Task: estimate the r2SCAN+rVV10 result for orthorhombic VTeF in Cmmm.
Answer: atomic volume 18.5 Å³/atom

Task: estimate the DFT-r2SCAN result for cubic PrPtSn in F-43m.
Answer: Pt d DOS at E_F 0.69 per eV per Pt atom